Simulation summary

## (101) surface of α-cristobalite SiO₂ with a single-silanol density of 4.9 nm⁻², Mg atom (in C16H36MgN4; bonded to 2 N, and to 2 O of the surface) of reacted bis(N,N'-diisopropylacetamidinato)magnesium (turned into C16H36MgN4 (with H2 from the slab, on O)), surface coverage 0.61 nm⁻²
r2SCAN+rVV10 results
remark: other products may be lower
smallest bonded Mg–N distance: 2.15 Å
length of the longest magnesium–nitrogen bond: 2.16 Å
min. Mg-O bond length (to surface): 1.91 Å
longest adsorbate–surface Mg–O bond: 1.93 Å
height h above the top non-H atom of the adsorbate-free slab: 0.9 Å